Simulation summary

- reaction Ru(cymene)(tmm)(g) + 28 H2O(g) → Ru(s) + 14 CO2(g) + 38 H2(g), cymene: p-cymene, tmm: trimethylenemethane: ωB97M(2) with measured sublimation enthalpies (remark: the same calculation in ωB97M-V missed its lab check) ΔrH(298 K) 11.69 eV
- reaction Rh(Me-amd)(CO)2(g) + 9/4 O2(g) → Rh(s) + 2 CO2(g) + 2 HCN(g) + 2 CO(g) + 3 H2(g) + 1/2 H2O(g), Me-amd: N,N'-dimethylacetamidinate: ωB97M-V with measured sublimation enthalpies (remark: this method missed its lab check) ΔrH(298 K) -6.58 eV
- reaction MoI4(gas) + 4/3 NH3(gas) ⟶ Mo(solid) + 2/3 N2(gas) + 4 HI(gas): ωB97M(2) with measured sublimation enthalpies (remark: the same calculation in ωB97M-V missed its lab check) ΔrH(298 K) 1.05 eV